Calculated properties

SnPbGe3Si3 (Pm)
functional: GFN1-xTB (tight binding)
remark: without LO-TO splitting
highest-frequency Γ mode without LO–TO splitting: 327 cm-1

Pd7Hg (Fm-3m)
functional: mBEEF
electronic DOS in a window of about ±0.2 eV centered on the Fermi energy: 1.442 states/eV per atom

Si2CN4 (Aea2), (001) plane strained biaxially by -1%
functional: SevenNet-0+D3(BJ) (machine-learned potential)
E_strain: 2.642 meV/atom
mean in-plane stress σ∥ (positive = tensile): -2.980 GPa

CaSb2HfO6 (R3)
functional: MACE-MPA-0 (machine-learned potential)
remark: without LO-TO splitting
highest-frequency Γ mode without LO–TO splitting: 665 cm-1

NbAg2Au (I4/mmm)
functional: MACE-MPA-0 (machine-learned potential)
remark: doubtful: it relaxed to a cell whose proportions differ from the given one's by over 8%; without LO-TO splitting
highest-frequency Γ mode without LO–TO splitting: 184 cm-1

Ca2OTe (I-42d)
functional: DFT-PBEsol
remark: without LO-TO splitting
highest-frequency Γ mode without LO–TO splitting: 427 cm-1

NaZnSeH (R-3m), (11-20) plane strained biaxially by +1.5%
functional: PET-OMAD-S (machine-learned potential)
E_strain: 1.552 meV/atom
mean in-plane stress σ∥ (positive = tensile): 0.905 GPa

CaSnS3 (R-3c)
functional: DFT-PBEsol
calculated band-gap energy: 0.47 eV
experimental value: CaSnS3 (orthorhombic, Pnma): band gap 1.72 eV (film)